Calculations on the band of the bend of OH bonded to Si (one mode per cell) at the reacting site after the step O-SiH3* + H2O → O-SiH2(OH)* + H2 (earlier: SiH3(NiPr2) binds at O-H and loses NiPr2 as HNiPr2) on a-InGaZnO4 surface at a coverage of 6.9 OH/nm² (1.2 nm² cell) with PBEsol (remark: not checked against measurements; one small patch, and a learned potential made the glass; the product may have lower forms; rough, from few k-points) yield an infrared intensity (per cell, summed over both in-plane directions) of 110 km/mol.
Calculations on B trapped at a vacancy of N in WN (Pm-3m) (B next to 6 W) with r²SCAN yield a vibrational energy ħω of B in the fixed host (lowest of three modes) of 90 meV, a vibrational energy ħω of B in the fixed host (middle of three modes) of 97 meV and a vibrational energy ħω of B in the fixed host (highest of three modes) of 97 meV.
Calculations on the band of the bend of CH bonded to two C and two Co (mixed with the bend of NH bonded to C and two Co; bend of CH bonded to two C; the higher in wavenumber of 2 such; one mode per cell) at the reacting site after the step aniline → NHPh* + H* (aniline dissociates at a bond to H) on clean Co(0001) surface (0.8 nm² cell) with r2SCAN+rVV10 (remark: such values missed their lab check in r2SCAN+rVV10; the product may have lower forms) yield a harmonic wavenumber of 1280 cm-1 and a harmonic wavenumber with D in place of H of 1010 cm-1.
With r²SCAN, we obtain for diffusion of the interstitial H along the coincidence interface of Si-terminated CoSi2(111) with bcc Ta(110) (matched at 5:8 surface cells, rotated by 24.7°, Ta strained by 0.5% and -1.5%) (remark: this method missed its lab check; an idealized interface; the defect probably lies lower away from the interface) a segregation energy from the same defect in bulk CoSi2 (negative if bound) of -1.05 eV.